Simulation summary

Task: estimate the GGA-PBEsol result for the jump of one solute W atom into a neighboring Rh vacancy in Rh (space group Fm-3m) (2.69 Å jump with fractional vector 0, 0.5, 0.5) (remark: not checked against measurements).
Answer: saddle-point energy relative to the initial state 2.40 eV

Task: estimate the harmonic transition-state theory on RPBE//rev-vdW-DF2 result for the reaction MoCp2* + O* → Mo(cyclo[CCHCHCHCH])(Cp)* + OH* on Mo(110).
Answer: log10 of the forward rate constant in s⁻¹ at 200 °C, per site at unit coverages -3.7, log10 of the forward rate constant in s⁻¹ at 300 °C, per site at unit coverages -0.8, log10 of the forward rate constant in s⁻¹ at 400 °C, per site at unit coverages 1.3 and log10 of the reverse reaction rate per site in s⁻¹ at unit coverages and 300 °C 2.9

Task: estimate the ωB97M-V//ωB97X-D3(BJ) result for the gas-phase dissociative electron attachment e⁻ + Sn(OH)(dmap) → Sn(dmap)⁻ (rearranged) + OH (dmap: 1-dimethylamino-2-propoxo) (remark: not checked against measurements).
Answer: thermochemical onset at 0 K 3.89 eV

Task: estimate the HSE06 hybrid DFT result for a (Si2Ga)≡N• dangling bond near the Si3N4/polar GaN interfaces (1.1 Å from the Ga-face GaN (0001) interface (interface 1) into the amorphous Si3N4) (remark: one site in one model).
Answer: total spin magnetization in charge state +1 0.00 Bohr magnetons, closest-neighbor bond length of the N atom, to another N, charge state +1 1.524 angstrom and q_IAO(N), charge state +1 -0.63 e